DFT results

Formula; Case; Theory; Shortest bond from adsorbate Ge to surface Ti [Å]
GeH4 on the clean Ti-terminated TiN(111) surface; coverage 1.08 per nm², reacted: split into GeH (on Ti) and 3 × H (on Ti), 3 Ge-H bonds opened; rev-vdW-DF2; 2.58